First-principles data

Calculations on Co2Ni3Ag (P4/mmm) (+0.75% biaxial strain in the (001) plane) with EAM (force field) yield an atomic volume of 12 Å³ per atom. With PET-OMAD-S (machine-learned potential), we obtain for cubic CuSn2 (Fm-3m, no. 225) an atomic volume of 22 Å³ per atom. Calculations on monoclinic Ba2GeS2Se2 (P2_1/m, no. 11) with BEEF-vdW yield an atomic volume of 31 Å³ per atom. Calculations on monoclinic Sr3Ca3Ag4Zn2 (C2/m, no. 12) with HSE06 yield an atomic volume of 29 Å³ per atom.